First-principles data

| Formula | Space group | System | Method | Remark | Result |
|---|---|---|---|---|---|
| tantalum rhodium phosphide TaRhP | Pnma | geometry optimized at the r²SCAN level, axis convention b < a < c | r²SCAN | - | G/A (ballistic) across (001) 0.493 ×10¹⁵ S/m²; G/A (ballistic) across (100) 0.471 ×10¹⁵ S/m²; G/A (ballistic) across (010) 0.483 ×10¹⁵ S/m²; G/A (ballistic) across (110) 0.472 ×10¹⁵ S/m²; G/A (ballistic) across (101) 0.473 ×10¹⁵ S/m²; G/A (ballistic) across (011) 0.489 ×10¹⁵ S/m² |
| single iridium adatom on suspended monolayer GaS without defects | - | at the first-order saddle point of the penetration path | r2SCAN+rVV10 | - | out-of-plane distance from the centre plane of the sheet 1.40 Å; atoms-in-molecules (AIM) charge on Ir -0.31 e; Hirshfeld spin population of Ir, N↑ − N↓ 0.43 μB; N↑ − N↓ 1 μB; nearest-neighbor Ir–Ga distance 2.30 Å; nearest-neighbor Ir–S distance 2.31 Å |
| gaseous S(O)H | - | name: hydridooxosulfur | CCSD(T)//ωB97X-D3(BJ) | not checked against measurements | vertical IP 9.94 eV; IE_ad 9.90 eV; vertical electron affinity 1.11 eV; VDE of the anion 1.35 eV |
| the gas-phase dissociative ionization e⁻ + ZnMe(OSiH3) → Zn(OSiH3) + CH3⁺ + 2 e⁻ | - | - | PBE0-D3(BJ)//ωB97X-D3(BJ) | not checked against measurements | thermochemical threshold at 0 K 13.18 eV |
| Mo(110) (clean surface) | - | full inhibitor layer of (dimethylamino)trimethylsilane (bound by SiMe3(NMe2) → SiC5H14N* + ½ H2), A = 1.54 nm², θ = 2.0 molecules nm⁻² | optB88-vdW//r2SCAN+rVV10 | r2SCAN+rVV10 missed its lab check on layers' densities and losses | mean ΔE$_r$ per molecule -1.29 eV; ΔE for re-adding the most weakly bound molecule to the layer -1.17 eV |
| amorphous CaMgSi$_2$O$_6$ network | - | reaction Si-O + H2O → Si-OH + H-O of one molecule with one Si-O bond, local environment of one typical 1.59 Å bond: 4 O around the attacked Si, 1 Si and 2 Ca around the leaving O, whose remaining bonds make 129° and 130° with that bond | r2SCAN+rVV10 | a learned potential made the glass; other bonds change too | zero-point energy correction to the pre-reaction complex energy (relative to the free gas and the empty glass) 0.12 eV |
| hydroxylated wurtzite ZnO(0001) (5.6 bridging OH/nm²) with 1.8 OH/nm² exchanged for Cl | - | reaction OH(surface) + 1/2 Cl2(g) → Cl(surface) + 1/2 O2(g) + 1/2 H2(g), 1.08 nm² surface cell | rev-vdW-DF2//r2SCAN+rVV10 | not checked against measurements; a rebuilt layer, which a real surface needn't reach; the polar slab has an unscreened field | average reaction energy from zero to this coverage 0.48 eV |
| aqueous conversion of [TaO(OH)$_3$(H$_2$O)$_2$] and C$_2$H$_5$NO$_2$ into [Ta(C$_2$H$_4$NO$_2$)(OH)$_4$] with elimination of 2 H$_2$O | - | ligand, in any protonation state: acetohydroxamate | PBE0-D3(BJ)/SMD//B3LYP-D4 with no outer waters | not checked against measurements, and ωB97M-V/SMD's mean absolute error on binding constants is 8.1 log units | logarithm of the equilibrium constant (log_10 K) at 25 °C 9.7 |
| amorphous InGaZnO4 | - | O atom (bonded to 1 In, 1 Ga and 1 Zn; 2.74 Å from the defect) at an O vacancy holding one H (charge -1; as H on metal; the missing O was bonded to 1 In, 1 Ga and 1 Zn; nearest metals In at 1.9 Å, Ga at 2.1 Å, Zn at 2.1 Å, Ga at 2.8 Å and Ga at 3.2 Å) | r²SCAN | such values missed their lab check; a learned potential made the glass; it may ionize in a larger cell; metals trap two of the electrons, and in HSE06 such forms are almost never as stable as charge +1 | ¹⁷O QCC (C_Q) 4.43 MHz; quadrupolar asymmetry 0.71 |
| the aqueous cleavage of the Si-O bond of Si(CH3)3-OSi(OH)3 (a cluster model of a silylated oxide or low-k film) by HF with H3O⁺ | - | 3 further explicit waters, etchant at 1 mol/L, its parts already together, direct path with no adduct | ωB97M-V/SMD//B3LYP-D4 | this method missed its lab check | Gibbs free energy of activation ΔG‡ at 25 °C for the greatest climb from the reactants or any previously reached minimum 90.8 kJ/mol; log10 of the Eyring rate constant per bond (s⁻¹) at 25 °C and 1 M preassociated etchant -3.1 |
| dication [Pt(NH$_3$)$_4$]²⁺ in water | - | singlet, square-planar structure | B3LYP-D4/C-PCM with no outer waters | - | highest harmonic vibrational frequency 3534 cm-1 |
| gas-phase dissociative ionization e⁻ + c-C3F6O → C3F5O (SMILES FC(F)(F)[C]1OC1(F)F) + F⁺ + 2 e⁻ | - | parent molecule: hexafluoropropylene oxide | r2SCAN-D4//ωB97X-D3(BJ) | - | thermochemical threshold at 0 K 22.45 eV |